Within r2SCAN on HSE06 geometries, Mg_Ti in rutile (TiO2) (charge -1, spin 1/2, about Cs symmetry, nucleus: O with 3 Ti at 1.93 to 1.99 Å, 2.72 Å from the atom with the most spin, mean of 2 alike) (remark: this charge is never the stable one) is found to have a quadrupolar coupling constant χ of oxygen-17 of 1.49 MHz and a Voronoi spin population of the atom of 0.040 electrons. Within PBEsol on r2SCAN+rVV10 geometries, a substrate-free HfO2 film with a thickness of 6 cation layers, cut parallel to the (110) plane of the polar Pca21 crystal (polar axis c, bare) (remark: not checked against measurements) is found to have a surface energy σ (mean of both faces) of 1.67 J m-2, an energy measured from that of the bulk P21/c monoclinic structure of 691.9 meV per cation, a parent bulk phase energy with the monoclinic (P21/c) bulk set to zero of 60.0 meV per cation and a vacuum-level difference ΔE_vac between the two sides (absolute value) of 0.00 eV. Within RPBE ΔSCF on r2SCAN+rVV10 geometries, a C atom (bonded to H, 2 C and Pt; C-C 1.41 to 1.43 Å, C-Pt 2.33 Å; one of 2 alike) of gaseous trimethyl(methylcyclopentadienyl)platinum (Pt(MeCp)Me3) (isolated molecule) (remark: its lab check passed, but lacked some of these elements) is found to have a C 1s BE (vs. E_vac, one-point calibration to experiment) of 290.13 eV and a carbon 1s core-electron binding energy shift (ΔCEBE) from C bonded to 4 H in gaseous CH4 of -0.71 eV. Within transition-state theory on r2SCAN+rVV10 (no better than guessing on published processes), the initial uptake of RuO4 after the inhibitor hexanethiol (100 Pa; a full layer wherever it stays) on bare Cu(111) versus methylated amorphous SiO2 (a model of SiOCH), with 2.8 Si-CH3 and 1.4 OH per nm² (precursor at 10 Pa) (remark: this method missed its lab check on sticking probabilities; first steps on ideal surfaces, not a film's selectivity; one patch of a glass that a learned potential made; the slab may have a lower form; this approach missed its lab check on selectivity; uptake on Cu(111) is rough; uptake on SiOCH may be too low) is found to have a log10 of the ratio of the uptake rate on Cu(111) to that on SiOCH at 150 °C of -0.2 and a log10 of the ratio of the uptake rate on Cu(111) to that on SiOCH at 250 °C of 0.0.